First-principles data

r²SCAN run on InGaZnO4 (amorphous, quench rate = 270 K/ps), O atom (bonded to 1 In, 2 Ga and 1 Zn; 3.00 Å from the defect) at interstitial H (charge -1; as H on metal; nearest metals Ga at 1.6 Å, Zn at 3.0 Å, In at 3.0 Å, Zn at 3.1 Å and Ga at 3.2 Å) (remark: not checked against measurements; a learned potential made the glass; usually not the lowest form at this charge; includes a lasting rearrangement of the glass; without the cell's charged background, about 0.2 eV higher per unit of positive charge; with the core hole its sign may differ) finished: initial-state O 1s binding-energy shift (relative to its element's mean in the defect-free film) = 0.55 eV, initial-state O 1s binding-energy shift (relative to the same atom without the defect) = 0.03 eV
optB88-vdW//rev-vdW-DF2 run on the reaction SiH3N(CH3)2* → SiH2N(CH3)2* + H* on Si-terminated tetragonal MoSi2(112) (remark: not checked against measurements) finished: reaction energy (each species adsorbed separately) = -0.90 eV
r2SCAN+rVV10 on rescaled rev-vdW-DF2 geometries run on N in place of one Ru atom 3.0 Å below the Ru(10-10) surface, N relaxes off the site (remark: the same calculation in rev-vdW-DF2 missed its lab check on pure metals) finished: substitution energy (N taken from gaseous NH3 minus 3/2 H2, Ru returned to solid Ru) = 4.18 eV, segregation energy (from the like site 4.6 Å deep, negative if this site is favored) = -0.09 eV
HSE06 ΔSCF on r2SCAN+rVV10 geometries run on α-cristobalite SiO2(101) slab with single (Q3) silanols at a coverage of 4.9 nm⁻², C atom (in C6H17HfN2; bonded to 3 H and N; 3.9 Å above the adsorbate-free surface's top heavy atom) of the adsorbed product of the step O-Hf(NEtMe)3* + H2 → O-HfH(NEtMe)2* + HNEtMe (earlier: Hf(NEtMe)4 binds at O-H and loses NEtMe as HNEtMe), coverage 0.61 per nm² (remark: its lab check passed, but had no case like this; the product may have lower forms) finished: core-level C 1s binding energy (from the vacuum level of the adsorbate-free surface, calibrated to one measured line) = 290.70 eV
r²SCAN run on wurtzite AlN with 4.17% B on the cation sublattice, (0001) film at +1% biaxial strain, one quasi-random Al46B2N48 cell, lowest unconstrained path found for polarization reversal in 48 formula units (remark: not checked against measurements) finished: switching barrier = 80.2 meV per formula unit
rev-vdW-DF2//r2SCAN+rVV10 run on H-terminated Si(111) except at the reaction site, reaction GeH4(g) → GeH3* + H* (dissociative adsorption) at two neighbouring top atoms (bare Si and bare Si), 1.15 nm² cell (remark: not checked against measurements) finished: adsorption energy before reaction (negative if bound) = -0.41 eV, reaction energy (from the separated reactants to the product) = -2.64 eV
ωB97M-V//ωB97X-D3(BJ) run on gas-phase dissociation Rh(thd)(CO)⁻ → Rh(thd)⁻ + CO, thd: 2,2,6,6-tetramethyl-3,5-heptanedionato (remark: not checked against measurements; far from the other functionals; a ground state's spin is unsure; spin-contaminated) finished: dissociation energy at 0 K = 2.92 eV
ωB97M-V//ωB97X-D3(BJ) run on gas-phase reaction CrO2⁻ → CrO⁻ + O (remark: not checked against measurements; unsure, as CCSD(T) disagrees; a ground state's spin is unsure) finished: dissociation energy at 0 K = 6.38 eV
r2SCAN+rVV10//rev-vdW-DF2 run on Rh(cyclo[C(CHCH3)CHCHCHCH])(chd) adsorbed on Rh(111), chd: 1,3-cyclohexadiene (remark: the same calculation in rev-vdW-DF2 missed its lab check; the slab's lower magnetic state isn't used) finished: formation energy (against Rh(s), CH4(g) and H2(g)) = 11.69 eV
RPBE//r2SCAN+rVV10 run on HF-treated amorphous HfO2 (bare before treatment, 15.1 HF/nm² adsorbed), removal of one surface atom as HfF4(g), 1.20 nm² cell (remark: not checked against measurements; a rebuilt layer, which a real surface needn't reach; an upper bound; one patch of a glass that a learned potential made) finished: removal energy (at the easiest site found, with any ligands taken from the surface) = 1.16 eV
harmonic transition-state theory on RPBE//rev-vdW-DF2 run on dissociation step *SiH2CH3 → *CH3 + *SiH2 on the (110) facet of Mo finished: log10 of the forward rate constant in s⁻¹ (200 °C) = -1.7, log10 of the forward rate constant in s⁻¹ (300 °C) = 0.7, log10 of the forward rate constant in s⁻¹ (400 °C) = 2.3, log10 of the backward rate constant in s⁻¹ (300 °C, per site at unit coverages) = 2.8
PBEsol run on a 6-atom Pd cluster on Cu(100), lowest form found, unreacted with the surface (remark: the same calculation in r2SCAN+rVV10 missed its lab check; a larger cell may hold a lower, longer shape) finished: binding energy per atom against isolated adatoms (positive if bound) = 0.34 eV, energy per atom relative to the bulk metal = 0.19 eV, binding energy per atom against free atoms (positive if bound) = 4.26 eV, energy to split into adsorbed clusters of 4 and 2 atoms = 0.68 eV, energy to split into adsorbed clusters of 3 and 3 atoms = 0.74 eV